We ran evGW0@r2SCAN on Sr2Ge3O8 in C2/m and found that its theoretical minimum direct energy gap is 5.656 eV.
When Al4Ga2P3Sb3 in P-4m2 ((001) biaxial strain, ε = -1.2%) is calculated with TASK, the theoretical minimum direct energy gap is 1.381 eV.